First-principles data

## vitreous GeS$_{2}$, reaction Ge-S + H2 → Ge-H + H-S of one molecule with one Ge-S bond, single typical site: bond length 2.26 Å, Ge under attack with 4 S neighbors, departing S with 2 Ge neighbors and a bond angle of 82°
r²SCAN+rVV10 results
remark: not checked against measurements; a learned potential made the glass
insertion energy of the intact molecule from the gas phase to a site beside the bond in the empty glass: 0.22 eV

## amorphous SiOCN with 11% H (modelled as Si40O40N18C10H14), reaction Si-O + HCl → Si-Cl + H-O of one molecule with one Si-O bond, at one 1.66 Å bond picked as typical, with the attacked Si bonded to 2 O, 1 N and 1 C, and the leaving O to 2 Si at an angle of 120° to the bond
PBE0-D3(BJ) on r²SCAN+rVV10 geometries results
remark: not checked against measurements; the glass is a bond-switching model
insertion energy of the intact molecule from the gas phase to a site beside the bond in the empty glass: -0.12 eV

## amorphous Si$_{40}$C$_{44}$H$_{60}$ (SiC:H, [H] = 42 at.%), reaction Si-Si + H2S → Si-SH + H-Si of one molecule with one Si-Si bond, one representative bond, r = 2.39 Å, attacked atom Si (neighbors H ×1, C ×2, Si ×1), leaving atom Si (neighbors C ×2, Si ×2, angles to the bond 95°/115°/130°)
r²SCAN+rVV10 results
remark: not checked against measurements; the glass is a bond-switching model
insertion energy of the intact molecule from the gas phase to a site beside the bond in the empty glass: 0.33 eV

## vitreous WO$_{3}$, reaction W-O + H2 → W-H + H-O of one molecule with one W-O bond, at one 1.7 Å bond picked for a low product, with the attacked W bonded to 4 O, and the leaving O to 1 W
r²SCAN on r²SCAN+rVV10 geometries results
remark: not checked against measurements; a learned potential made the glass; its cells are open ones, with large voids; the search is unsure in glasses with a metal
insertion energy of the intact molecule from the gas phase to a site beside the bond in the empty glass: -0.04 eV

## a-C:H network whose H atomic fraction is 36% (represented by C$_{96}$H$_{54}$), reaction C-C + HBr → C-Br + H-C of one molecule with one C-C bond, representative site, C–C bond 1.57 Å, attacked C bound to 1 H and 3 C, leaving C bound to 4 C at 98°, 104° and 121° to the bond
rev-vdW-DF2 on r²SCAN+rVV10 geometries results
remark: not checked against measurements; the glass is a bond-switching model
insertion energy of the intact molecule from the gas phase to a site beside the bond in the empty glass: 1.41 eV